Calculated properties

With HSE06, we obtain for the O_{i} defect in wurtzite zinc oxide (charge +1, spin 1/2, about C1 symmetry, nucleus: Zn with 4 O at 1.92 to 2.10 Å, 2.1 Å from the atom with the most spin) (remark: the isotropic part lacks core polarization) a ⁶⁷Zn principal hyperfine coupling constant (smallest in magnitude) of -5.24 MHz, a principal component of A(⁶⁷Zn) with the second-largest absolute value of -12.5 MHz and a largest-magnitude principal value of the ⁶⁷Zn hyperfine tensor of -14.1 MHz.
With HSE06, we obtain for the Cr_{Ga} defect in InGaZnO4 (IGZO) (space group P2/m) (Ga and Zn ordered in rows, charge 0, spin 3/2, about Cs symmetry, nucleus: Zn with 4 O at 1.98 to 2.01 Å, 3.35 Å from the atom with the most spin, mean of 2 alike) (remark: the isotropic part lacks core polarization) a ⁶⁷Zn principal hyperfine coupling constant (smallest in magnitude) of 2.62 MHz, a principal component of A(⁶⁷Zn) with the second-largest absolute value of 2.65 MHz and a largest-magnitude principal value of the ⁶⁷Zn hyperfine tensor of 3.24 MHz.